Calculated properties

r2SCAN predicts that IrMoTa6 (101) [#139] (outermost layer half a plane of Ta, subsurface Ir) has a work function of 4.29 eV.

r²SCAN+rVV10 gives SnCdSbAs (110) [#9] (outermost layer Sb, subsurface Cd, Sb and Sn) a work function of 4.24 eV.

r2SCAN gives PdSrAs (0001) [#194] (outermost layer half a plane of Sr, subsurface PdAs) a work function of 1.46 eV.

r2SCAN predicts that Hg3Sr (10-10) [#194] (outermost layer Sr, subsurface Hg) has a work function of 2.85 eV.

r2SCAN predicts that AuEuAs (10-10) [#194] (outermost layer half a plane of Eu, subsurface AuAs) has a work function of 2.56 eV.

r2SCAN predicts that PtFe4 (101) [#87] (outermost layer Fe, subsurface Fe and Pt) has a work function of 4.03 eV.

r²SCAN+rVV10 predicts that Ga2La2Te (0001) [#166] (outermost layer half a plane of Te, subsurface La) has a work function of 4.64 eV.

r²SCAN+rVV10 predicts that the (100) surface of La2AlSb4 [P-4m2] (ending in LaAlSb2 over LaSb2) has a work function of 4.31 eV.